DFT results

Formula  Space group  System  Method  Result  expt.
iron(III) titanate  C2/c  Ta_Ti, substituted fraction x = 1/4  DFT-r2SCAN  unit-cell edge length a 10.15 angstrom; unit-cell parameter b 5.035 angstrom; cell length c 7.074 angstrom; ⟨d_NN⟩ (dopant site, 6-fold coordination) 1.988 angstrom; ΔV/V (per-atom volumes) 1.647 %  -
Tl2ZrSe3  P21/m  -  DFT-r2SCAN  average volume per atom 28.9 Å³ per atom  -
CsCl-type potassium fluoride  -  (110) facet, 6.7-Å-thick slab  DFT-r2SCAN  ionization potential 5.76 eV  KF (Fm-3m): ionisation energy 10.44 eV (photoelectric threshold)
Al2NiTa  P4/mmm  (110) facet, 4.0-Å-thick slab  DFT (LDA)  work function 4.55 eV  -